Simulation summary

At the DFT (r2SCAN) level, TiTaNi₆ (#187) shows a density of 10.30 g cm⁻³, an energy relative to the most stable decomposition products of 11 meV atom⁻¹, an E_coh per atom of 5.46 eV/atom and a density of states at the Fermi energy of 0.43 per eV per atom.

At the DFT (r2SCAN) level, K3Nd(PO4)2 (P21/m) shows a density of 3.74 g cm⁻³ and an energy relative to the most stable decomposition products of -46 meV atom⁻¹. As measured, it has a density of 3.75 g/cm³ (monoclinic, from lattice constants).

At the hybrid DFT (HSE06) level, La₈RuV₇O₃₂ (#1) (remark: the magnetic order is undecided) shows a largest atomic magnetic moment of 0.46 Bohr magnetons and a magnetic polarization J of 0.02 T.

At the DFT (r2SCAN) level, Cd₂ZnSe₃ (#44) shows a lowest antisite pair formation energy of 0.03 eV.

At the RPBE level, Pd5Cd2Tl (I4/mmm) (compare: mixture) shows a GGA-RPBE atomic volume of 17.83 Å^3/atom and a RPBE formation energy of -0.287 eV/atom.

According to an optimally tuned hybrid (PBE-based), zinc-blende aluminium antimonide has a tuned short-range Hartree–Fock exchange fraction of 26.6 % and a spread Ω of the Wannier function used in the optimal tuning of 3.82 Å².

At the DD-RSH-CAM with spin-orbit coupling level, PbGe₂I₆ (#166) shows a theoretical energy by which the lowest direct gap exceeds the band gap with the DD-RSH-CAM functional of 0.00 eV.

According to r2SCAN+rVV10, SrLa₅Se₈ (#82) has a formation energy of -2.35 eV/atom.

At the the study of doping limits (r2SCAN, against HSE06's band edges) level, Ag₂ZnSnTe₄ (#82) shows an upper limit of the Fermi level under n-type doping, measured down from the CBM of 0.14 eV, a p-type doping limit above the VBM of -0.10 eV and a higher of the two doping limits, each measured into the gap from its band edge of 0.14 eV.

At the RPBE level, the (110) surface plane of GdIn (#123) shows a RPBE ΔE_ads(*C) of 2.08 eV.

At the DFT (r2SCAN) level, the (110) surface plane of InAlBi₂ (#122) shows an E_surf of 0.39 J m-2.

At the hybrid DFT (HSE06) level, SrSn₃Te₄ (#123) shows a theoretical E_gap of 0.53 eV.

According to DFT (r2SCAN), Cuᵢ in YHf₃N₄ (#194) (remark: with one N atom pushed out of its site) has a relaxation volume of one Cu interstitial of 22.7 Å3.

According to DFT (r2SCAN), a dilute Cd dopant in Ti₂SiC (#194) has an enthalpy of solution of Cd of 0.94 eV, a heat of solution of cadmium at its solubility limit of 0.94 eV and a lattice volume change per dissolved cadmium atom of 8.4 Å3.

At the hybrid DFT (HSE06) level, Ca₂Pt₃O₈ (#12) shows a theoretical E_gap of 3.16 eV.

At the r2SCAN+rVV10 level, the (110) surface plane of PrCuGe₂ (#63) shows an electron work function of 3.11 eV.

According to r2SCAN+rVV10, the (001) surface of Ag2MgGeTe4 (I-42m) has an ionisation energy of 5.16 eV.

At the DFT (r2SCAN) level, Heᵢ in HfTa₂N (#129) shows a Δμ_tot of the cell upon incorporation of a single He atom of 0.00 Bohr magnetons.

According to DFT (r2SCAN), Rb₂Sn(SeO₄)₂ (#166) has a density of 4.56 g cm⁻³, an energy relative to the most stable decomposition products of 184 meV atom⁻¹ and an E_coh per atom of 3.76 eV/atom.

According to DFT (r2SCAN), the (201) surface of Be8Cd7ZnSn16P32 (P-4) (remark: may be polar) has an E_surf of 0.91 J m-2.

At the r2SCAN+U level, Ni₂InSbO₆ (#146) shows a bulk modulus B of 186 GPa.

At the the study of adsorption in HSE06+D4 (starting from r2SCAN's structures) level, the (010) surface of LuYO2(O2) (Cm) shows an OH adsorption energy (HSE06+D4) of 0.35 eV.

According to r2SCAN+rVV10, Ca₃InSn₃ (#2) has a net magnetization of 0.00 μ_B/atom.

According to DFT (r2SCAN), the (110) surface of NbGe (Immm) has an electron work function of 4.70 eV.

At the r2SCAN+rVV10 level, LiAl₅O₈ (#216) shows a formation energy of -3.25 eV/atom.

At the r2SCAN+rVV10 level, Mg₅Ta₃N₈ (#166) shows a theoretical E_gap of 0.00 eV.

According to r2SCANh, Rb₁₆Li₇CuAl₈H₄₈ (#12) has a volume per atom of 14.5 Å^3/atom.

At the DFT (r2SCAN) level, Ca₃Ga₂N₄ (#15) shows a formation energy of -0.93 eV/atom.

At the DFT (r2SCAN) level, MgSnF₆ (magnesium hexafluorostannate) (#148) shows a volume per atom of 13.4 Å^3/atom.

At the DFT (r2SCAN) level, CeIrCu (#74) shows a density of 12.59 g cm⁻³, an energy relative to the most stable decomposition products of 32 meV atom⁻¹, an E_coh per atom of 5.54 eV/atom and a density of states at the Fermi energy of 0.81 per eV per atom.

At the hybrid DFT (HSE06) level, InAlN₂ (#156) shows a theoretical E_gap of 2.11 eV. Experiment gives Al0.5In0.5N (alloy, wurtzite, P63mc) an optical gap of 2.56 eV (film, sputtered on sapphire, degenerate n-type 10^20-10^21 cm-3, Burstein-Moss shifted).

According to r2SCAN+rVV10, LuPt₂B (#180) has a density of 15.33 g cm⁻³, an energy relative to the most stable decomposition products of -65 meV atom⁻¹, an E_coh per atom of 6.85 eV/atom and a density of states at the Fermi energy of 0.19 per eV per atom.